Calculated properties

a-SiO$_{2}$ surface at a coverage of 4.1 F nm⁻², etch step (*O)3SiF + HF(g) → (*O)2SiF2 + *OH (HF breaking the Si-O back bond), Si site, starting coordination 1 F (1.56 Å) + 3 O (1.61, 1.62, 1.64 Å), rupture of the 1.64 Å bond, lateral cell area 1.45 nm² / r2SCAN+rVV10 (remark: one patch of a glass that a learned potential made; one site of one small amorphous model; the surface is metastable, as it has a lower form; charges from the smooth valence density) / Bader charge of the reacting O atom at the transition state: -1.56 e / Bader charge of the reacting Si atom at the transition state: 3.27 e / Bader charge of the reacting F atom at the transition state: -0.79 e / Bader charge of the reacting H atom at the transition state: 0.70 e